Computed values

Crystal, Space group, System, Theory, Remark, Result
CuAl2 (copper dialuminide), "I4/mcm, tetragonal", "He bound to the Cu vacancy, He with 10 Al and 3 Cu neighbors, one Al having left its site to become an antisite on the Cu sublattice", r2SCAN, -, net Bader charge of helium -0.10 e; He Bader volume 6.6 Å^3
HfO2, -, "recoiling O atom, monoclinic baddeleyite structure, axes a < b < c, β = 99°, bonded to 4 Hf, 192-atom cell at 0 K, kicked about 3° off the line of one of its bonds, towards that neighbour, 3° from pointing at a bonded neighbour, 53° from the c axis, on a line that passes 0.1 Å from the Hf atom 2.1 Å ahead", r2SCAN molecular dynamics, the pseudopotentials are a few % off in the closest collision, maximum excursion d_max of the primary knock-on atom (PKA) following a recoil of 32.6 eV 3.77 Å; maximum excursion d_max of the primary knock-on atom (PKA) following a recoil of 35.7 eV 4.66 Å
methylated silica glass (SiCOH) with three Si atoms per methyl group (simulation cell Si30C10O55H30), -, "reaction Si-O + H2 → Si-H + H-O of one molecule with one Si-O bond, single typical site, bond length 1.6 Å, target Si coordination: 4 O, leaving O coordination: 2 Si, bond angle at O: 164°, molecule alongside but not yet reacted", r2SCAN+rVV10, the glass is a bond-switching model, distance of the departing oxygen atom from the attacked silicon atom 1.60 Å; interatomic distance from the attacked Si center to the attacking H of the reacting molecule 4.08 Å; attacking hydrogen–transferred hydrogen separation 0.74 Å; O(leaving)–H(transferred) distance 4.10 Å
Si dangling bond with three C back bonds near the interface of SiO2 on 4H-SiC{0001} polar faces, -, "0.8 Å into the 4H-SiC from interface 1, the Si face, (0001), of 4H-SiC against SiO2, total charge 0, reaction: Si-H → H in one of that atom's back bonds", HSE06 + transition-state theory with a kT/h prefactor, one path at one site in one model; this method missed its lab check, log10 of the forward rate constant (s⁻¹) from the ZPE-corrected barrier at 125 °C -28.7; log10 of the forward rate constant (s⁻¹) from the ZPE-corrected barrier at 400 °C -11.5
gas-phase dissociation SiMe3(CH2tBu)⁺ → SiMe3⁺ + CH2tBu, -, -, ωB97M-V//ωB97X-D3(BJ), not checked against measurements, dissociation energy at 0 K 1.21 eV
amorphous Al2O3 with 7.2 F/nm², -, "reaction Al* + 3 F* + 2 H2(g) → Al vacancy + AlH2F(g) + 2 HF(g) at a top Al atom (originally bonded to 2 O and 2 F), periodic surface cell, 1.11 nm² in area", ωB97M-V//r2SCAN+rVV10, "r2SCAN+rVV10 missed its lab check on which materials etch; one patch of a glass that a learned potential made; the surface is metastable, as it has a lower form", energy change of the overall reaction per etched atom 6.42 eV
Si (silicon), -, "point defect Mn_Si, energetically preferred configuration in each charge state", DD-r2SCAN, -, "ΔV_rel (q = -2, EF = EV) 5.9 Å^3; defect relaxation volume in charge state -2 at EF = E_CBM 11.4 Å^3; ∂E^f/∂ε_biax, (001) plane, tensile ε > 0, q = -2, EF = VBM -46 meV/%; strain sensitivity of the charged-state formation energy at the VBM, q = -2, uniaxial tensile stress along [110], signed per unit tensile strain -22 meV/%"
"O-precovered Ru(0001) (0.25 ML, hcp sites, 2×2)", -, "Cl atom (in Cl3Ti; bonded to Ti) of the adsorbed product of the step TiCl4 → TiCl3* + Cl*, 0.99 nm⁻² coverage", r2SCAN+rVV10, the product may have lower forms, bond distance R(Cl–Ti) 2.21 Å; z − z(top heavy atom of the adsorbate-free surface) 3.6 Å
isolated system of one neutral cadmium atom and one neutral osmium atom, -, "lowest state found, E(AB) − E(A) − E(B)", scalar-relativistic LDA, not checked against measurements, V(r = 0.4 Å) 8077.2 eV; V(r = 0.45 Å) 5585.1 eV; V(r = 0.5 Å) 3974.9 eV; V(r = 0.6 Å) 2166.4 eV; V(r = 0.7 Å) 1239.5 eV; V(r = 0.8 Å) 723.5 eV
non-crystalline InGaZnO4 formed by cooling at 3 kelvin per picosecond, -, "O atom (neighbours Ga at 1.87 Å (which has 4 O), Zn at 1.99 Å (4 O), In at 2.04 Å (5 O)), no defects, quench #2", r2SCAN, not checked against measurements; a learned potential made the glass, initial-state O 1s core-level shift (CLS) from the mean O binding energy in the defect-free film 0.12 eV
amorphous hydrogenated silicon carbonitride (a-SiCN:H) containing 39 at.% hydrogen (Si36N22C28H54 model), -, "reaction Si-H + HF → Si-F + H2 of one molecule with one Si-H bond, at one 1.49 Å bond picked as typical, with the attacked Si bonded to 1 H and 3 C, and the leaving H to 1 Si, at the transition state", r2SCAN+rVV10, the glass is a bond-switching model, Bader atomic charge Q of the attacked silicon centre 2.76 e; QTAIM charge of the leaving H atom -0.51 e; Bader charge of the molecule-derived F -0.77 e; net Bader charge on the transferring H 0.46 e
one Na atom on free-standing monolayer 1H-TaS2 with O in place of one S of the upper face, -, where it lands from below, rev-vdW-DF2, -, Na Bader charge 0.89 e; Hirshfeld magnetic moment of Na 0.00 μ_B; spin moment of the whole cell (N↑ − N↓) 0 μ_B; nearest-neighbor Na–S distance 2.73 Å
Langmuir–Hinshelwood step H* + TiF4* → TiF3* + HF* over silicon-terminated C49-TiSi2(021) (a < c < b cell), -, -, RPBE//rev-vdW-DF2, "only an estimate, as no saddle converged", activation energy Ea (reference: reactants adsorbed separately) 1.96 eV
surface reaction CHCHCC(C)O* + O* ⟶ CCHCC(C)O* + OH* on the Ir(211) slab, -, -, rev-vdW-DF2, not checked against measurements, ΔEr (each adsorbed species calculated separately) 0.26 eV
"In-Ga-Zn oxide (amorphous, 10:1:1 metal atomic ratio)", -, "In atom (bonded to 5 O and 1 H; to 5 O without the defect; 2.01 Å from the defect) at interstitial H (charge -1; as H on metal; nearest metals In at 2.0 Å, In at 2.0 Å, In at 2.5 Å, In at 3.0 Å and Zn at 3.1 Å)", LAK on r2SCAN geometries, "such values missed their lab check, which had only other elements; a learned potential made the glass; usually not the lowest form at this charge", ¹¹⁵In quadrupole coupling C_Q (eQV_zz/h) 105 MHz
non-crystalline In2O3, -, "O atom (bonded to 3 In at 2.07 to 2.11 Å), no defects, quench #3", r2SCAN, such values missed their lab check; a learned potential made the glass, electric quadrupole coupling constant C_Q of the O-17 nucleus 4.19 MHz; quadrupolar asymmetry parameter ηQ 0.33
gaseous Ni(CO)3(PMe3)⁻, -, "doublet, anion of: tricarbonyl(trimethylphosphine)nickel", ωB97X-D3(BJ), the ion is at best metastable, shortest central atom–ligand distance d(Ni–C) 1.768 Å; longest Ni–C distance from the central atom to a ligand 2.025 Å; Ni–P distance 2.177 Å; smallest carbon–nickel–carbon angle 104 °; largest C–Ni–C bond angle 122 °; smallest carbon–nickel–phosphorus angle 95 °
clean Au(111), -, "ordered monolayer of the phosphonic acid C4H11O3P (R-PO(OH)2 → RPO3H* + ½ H2, R = butyl), molecules packed at 4.58 per nm², 1 to a cell", BEEF-vdW on rev-vdW-DF2 geometries, not checked against measurements; without the herringbone reconstruction, "average reaction energy per adsorbate (uncoated surface and gas as reference, negative = favourable) -0.18 eV; Φ_bare 5.34 eV"
gaseous HfCp2Me2⁻, -, "doublet, anion of: bis(cyclopentadienyl)dimethylhafnium", ωB97X-D3(BJ), more diffuse functions might bind the anion more; the ion is at best metastable, shortest central atom–ligand distance d(Hf–C) 2.345 Å; longest Hf–C distance from the central atom to a ligand 2.550 Å; angle between two Hf–C bonds 83 °; minimum C–Hf–Cp angle 106 °; widest C-Hf-Cp bond angle 107 °; centroid–Hf–centroid angle of the Cp rings 136 °
Si dangling bond (backed by two Si and one Ge) with added H near the interface of HfO2/SiO2 on Si0.5Ge0.5(001) strained to Si, -, "interface 1 (upper (001) face of Si0.5Ge0.5 under SiO2), 0.6 Å into Si0.5Ge0.5", HISS, one site in one model; a lower structure may be missing; the same calculation in HSE06 missed its lab check, "H binding energy at fixed charge state q = 0 (free-atom reference, positive = bound) 3.52 eV; H binding energy Eb (free-atom reference, EF at the Si0.5Ge0.5 VBM, positive = bound) 3.52 eV; hydrogen binding energy referenced to the isolated atom (Fermi energy at the center of the Si0.5Ge0.5 bandgap, positive if favorable) 3.52 eV; binding energy with respect to free atomic hydrogen for a Fermi level at the Si0.5Ge0.5 conduction-band edge (positive means favourable) 3.14 eV"
a-SiO2 (4.1 OH/nm²), -, "band of the rock of CH3 bonded to Si (mixed with the antisymmetric Si-C stretch of CH3 bonded to Si; the 2nd highest in wavenumber of 3 such; 2 modes per cell) at the reacting site after the step O-H* + SiMe3(OEt) → O-SiMe3* + EtOH, computational cell 1.5 nm² in area", rev-vdW-DF2, "not checked against measurements; one small patch, and a learned potential made the glass; the product may have lower forms", out-of-plane IR intensity per cell 11 km/mol
anatase (titanium dioxide), -, "point defect Cu_Ti, charge +2, spin 5/2, about Cs symmetry, nucleus: O with 2 Ti at 1.92 to 1.94 Å and 1 Cu at 1.93 Å, 1.93 Å from the atom with the most spin", HSE06, "a lower, rearranged state exists", smallest-magnitude principal value of the ¹⁷O hyperfine tensor -8.16 MHz; principal component of A(¹⁷O) with the second-largest magnitude -8.90 MHz; largest-magnitude principal value of the ¹⁷O hyperfine tensor -22.3 MHz; core contribution to the ¹⁷O Fermi contact term 4.01 MHz
loss of a neutral As atom on electron ionization of gaseous As(CF3) to leave CF3⁺ and 2 free electrons, -, -, PBE0-D3(BJ)//ωB97X-D3(BJ), not checked against measurements, thermodynamic threshold energy at 0 K 11.38 eV
gas-phase reaction Ag(OtBu) → Ag(OH) + Me2C=CH2, -, -, ωB97M-V, not checked against measurements; the program warned about an electronic state, "one-step enthalpy of the transition state relative to the reactants at 298 K 224.1 kJ mol⁻¹; ΔG‡ (298 K, 1 bar), one step 223 kJ mol⁻¹; ΔG‡ (500 K, 1 bar), one step 222 kJ mol⁻¹; ΔG‡ (700 K, 1 bar), one step 220 kJ mol⁻¹; ΔS‡ (298 K, 1 bar), one step 5 J/(mol K)"